Simulation summary

Crystal; Symmetry; System; Functional; Remark; Equilibrium activation energy of diffusion by vacancies, from its most stable site [eV]
niobium; Im-3m, no. 229; Y solute; PBEsol on r2SCAN geometries; the same calculation in r2SCAN missed its lab check on differences between solutes; 2.85